Compound & Case & Functional & Remark & Result \\
\hline
gaseous AsMe2(OSiMe3) & name: dimethyl(trimethylsiloxy)arsine & r²SCAN-D4//ωB97X-D3(BJ) & not checked against measurements; the ion is at best metastable & adiabatic electron affinity (the anion is in loosely held pieces) -0.16 eV; anion vertical detachment energy (the anion is in loosely held pieces) 1.89 eV \\
gaseous IrCp(CO)(NCMe) & name: (acetonitrile)(carbonyl)(cyclopentadienyl)iridium & r²SCAN-D4//ωB97X-D3(BJ) & not checked against measurements; the ion may have a lower form & adiabatic electron affinity 0.68 eV \\
gaseous Fe(C6H6)(C4H6) & name: (benzene)(butadiene)iron & PBE0-D3(BJ)//ωB97X-D3(BJ) & not checked against measurements; the double hybrid and the other functionals disagree; the ion is at best metastable & adiabatic electron affinity 0.07 eV; anion vertical detachment energy 1.18 eV \\
gaseous BCl(hfac) & name: chloro(hexafluoroacetylacetonato)boron & ωB97M-V//ωB97X-D3(BJ) & not checked against measurements & adiabatic electron affinity 2.14 eV \\
gaseous LaCl(NEt2) & name: chloro(diethylamido)lanthanum & ωB97M-V//ωB97X-D3(BJ) & not checked against measurements & adiabatic electron affinity (the anion is rearranged) 0.86 eV \\
gaseous Mo(MeCp)2 & name: bis(methylcyclopentadienyl)molybdenum & ωB97M-V//ωB97X-D3(BJ) & - & adiabatic electron affinity 0.38 eV \\
gaseous AlMe(NC4H8) & name: methyl(pyrrolidino)aluminium & ωB97M-V//ωB97X-D3(BJ) & not checked against measurements & adiabatic electron affinity 1.11 eV \\
gaseous Si(OMe)3(Me-amd) & name: (N,N'-dimethylacetamidinato)trimethoxysilane & B2GP-PLYP-D3(BJ)//ωB97X-D3(BJ) & not checked against measurements; the ion is at best metastable; a dipole-bound anion wouldn't show in this basis & adiabatic electron affinity -0.66 eV \\